At the r²SCAN+rVV10+SOC level, CsCuSe(100) [Cmcm, no. 63] (5.4 Å slab) shows an electron affinity of 0.6 eV.
At the LDA level, Sc5Si3 [P63/mcm, no. 193] shows a density of states within about 0.4 eV of the Fermi level of 0.710 states/eV per atom.
According to GGA-PBEsol, the (11-20) surface of KErTe2 [R-3m] (4.4 Å film) has a computed band gap of 0.2 eV.
According to PET-MAD-S 1.6 (machine-learned potential), Ti_Zr in MgSc2Zr [P4/mmm, no. 123] (1-in-8 replacement) has a substitution energy of 0.3 eV.
At the r²SCAN level, Hf_Pt^0 in Hf5Pt3 [P63/mcm, no. 193] (supercell of 32 atoms) shows a density of states within about 0.4 eV of the Fermi level of 0.784 states/eV per atom.
At the r²SCAN+SOC level, La3V2N6 [I4/mmm, no. 139] (remark: doubtful: it includes the strain energy of another functional's geometry) shows a formation energy of -1.5 eV/atom.
According to r²SCAN, Ba2GaSe(100) [Cmcm, no. 63] (9.4 Å slab) has a surface energy of 0.6 J/m2.
According to r²SCAN, W_La in delafossite LaCuO2 (1-in-8 replacement) has a net spin moment of the cell of 3 μB.